| Compound | Space group | Case | Functional | Remark | E_surf [J m-2] |
|---|---|---|---|---|---|
| Mg-Pd-Sn compound Mg5Pd4Sn | P4/mmm | (110) face, 4.4 Å slab | HSE06 | doubtful: it includes the strain energy of another functional's geometry | 0.96 |
| titanium nickel phosphide (TiNi4P2) | P42/mnm | (001) face, 8.8 Å slab | HSE06 | doubtful: it includes the strain energy of another functional's geometry | 2.04 |